Simulation summary

1. tetragonal potassium tetrafluoroaurate (I4/mcm): SevenNet-l3i5 (machine-learned potential) lowest optical phonon at the zone centre (negative if imaginary) 46.74 cm⁻¹
2. triclinic AgCs3F6 (P-1), at p = 4 GPa: HSE12 (remark: doubtful: the cells may be in different spin or electronic states, so their differences needn't come from the stated change) theoretical smallest direct gap 2.947 eV